Simulation summary

tetragonal CoIrW2 (space group #139) by vdW-DF-cx -> formation energy -0.1 eV/atom
Ba2RuZnN (space group P4/mmm) by HSE06 hybrid DFT -> formation energy -0.3 eV/atom
Ta2V2CN (space group P3m1) by PET-OMAD-S (machine-learned potential) -> formation energy -0.8 eV/atom
orthorhombic HgZn3S4 (space group #38) by r2SCAN meta-GGA -> formation energy -0.7 eV/atom
trigonal WSnBaO6 (space group #149) by MS-PBEl -> formation energy -2.2 eV/atom
rhombohedral LaRbSSe (space group #160) by DFT (PBEsol) -> formation energy -1.8 eV/atom
trigonal AlNaS2 (space group #164) by WC -> formation energy -1.4 eV/atom
tetragonal SnAu2 (space group #140) by SevenNet-0 (machine-learned potential) -> formation energy -0.1 eV/atom
Ti2CO (space group R3m) by OFR2 -> formation energy -1.9 eV/atom
tetragonal CuNi2MnN (space group #123) by MACE-MPA-0 (machine-learned potential) (remark: not the ground state) -> formation energy -0.1 eV/atom
rhombohedral CaSr7P4 (space group #160) by rVV10 -> formation energy -0.9 eV/atom
rhombohedral Cd3Mg2SeTe4 (space group #160) by HSE06 hybrid DFT -> formation energy -0.8 eV/atom